Simulation summary

r2SCAN meta-GGA predicts that AlMoN2 (space group Pmma) (keeping the VMoN2 lattice) has a mean distance to the nearest neighbour of 2.087 Å and a mean distance from the Al site to its 6 nearest neighbours of 2.081 Å. HSE06 hybrid DFT gives P2-NaCoO2 (space group P63/mmc) (remark: doubtful: two programs disagree under PBEsol) a theoretical band gap of 4.04 eV.